Computed values

An O atom (bonded to 4 Zn at 1.90 to 2.07 Å) in non-crystalline In–Ga–Zn oxide with [In]:[Ga]:[Zn] = 5:1:6 (no defects, quench #6) was studied in r2SCAN with semicore states (remark: such values missed their lab check; a learned potential made the glass), where its quadrupole coupling C_Q of ¹⁷O equals -2.14 MHz.
Within r2SCAN with semicore states, an O atom (bonded to 3 Ga at 1.82 to 2.01 Å) in amorphous GaZnO_x (Ga/Zn = 5/1) (no defects, quench #3) (remark: such values missed their lab check; a learned potential made the glass) is found to have a quadrupole coupling C_Q of ¹⁷O of 6.85 MHz.
Within r2SCAN with semicore states, an O atom (bonded to 2 In and 1 Zn at 1.92 to 2.09 Å) in amorphous InZnO_x (In/Zn = 2/1) (no defects, quench #4) (remark: such values missed their lab check; a learned potential made the glass) is found to have a quadrupole coupling C_Q of ¹⁷O of 5.28 MHz.
An O atom (neighbours Zn at 1.94 Å (which has 3 O), Zn at 2.10 Å (4 O), In at 2.11 Å (5 O), In at 2.12 Å (5 O); 3.13 Å from the defect) at an O vacancy holding one H (charge +1; as H on metal; the missing O was bonded to 3 In and 1 Zn; nearest metals In at 2.1 Å, In at 2.2 Å, Zn at 2.6 Å, In at 2.7 Å and Zn at 2.9 Å) in amorphous In-Ga-Zn oxide (In:Ga:Zn = 3:1:1) was studied in LAK on r2SCAN geometries (remark: such values missed their lab check; a learned potential made the glass), where its quadrupole coupling C_Q of ¹⁷O equals -2.28 MHz and its field-gradient asymmetry η equals 0.55.
An O atom (bonded to 2 In, 1 Ga and 1 Zn at 1.85 to 2.39 Å) in non-crystalline In–Ga–Zn oxide with [In]:[Ga]:[Zn] = 4:1:1 (no defects, quench #5) was studied in r2SCAN with semicore states (remark: such values missed their lab check; a learned potential made the glass), where its quadrupole coupling C_Q of ¹⁷O equals 3.96 MHz.
Within HSE06 on r2SCAN geometries, an O atom (bonded to 2 Ga and 1 Zn; 2.77 Å from the defect) (the lower in coupling of 2 such) at an O vacancy holding two H (charge 0; as two H on metals; the missing O was bonded to 1 Ga and 3 Zn; nearest metals Zn at 1.6 Å, Ga at 2.0 Å, Zn at 2.2 Å, Zn at 2.3 Å and Ga at 3.3 Å) in amorphous Ga-Zn oxide (Ga:Zn = 1:5) (remark: such values missed their lab check; a learned potential made the glass) is found to have a quadrupole coupling C_Q of ¹⁷O of 5.19 MHz.
An O atom (bonded to 2 Ga and 1 Zn; 2.98 Å from the defect) at two interstitial H from a split H2 (charge 0; as one H on metal and a hydroxyl; the metals nearest to either H are In at 1.7 Å, Zn at 2.5 Å, Ga at 2.6 Å, In at 2.6 Å and Ga at 3.0 Å) in non-crystalline In–Ga–Zn oxide with [In]:[Ga]:[Zn] = 2:1:1 was studied in r²SCAN (remark: such values missed their lab check; a learned potential made the glass; the structure isn't a minimum in HSE06), where its quadrupole coupling C_Q of ¹⁷O equals 4.28 MHz and its field-gradient asymmetry η equals 0.14.
Within LAK on r2SCAN geometries, an O atom (bonded to 3 In and 1 Zn; 3.01 Å from the defect) at an O vacancy (charge 0; the missing O was bonded to 4 In; nearest metals In at 1.9 Å, In at 2.3 Å, In at 2.5 Å, In at 2.7 Å and Zn at 3.1 Å) in amorphous InZnO_x (In/Zn = 5/1) (remark: such values missed their lab check; a learned potential made the glass; it may ionize in a larger cell) is found to have a quadrupole coupling C_Q of ¹⁷O of 4.57 MHz.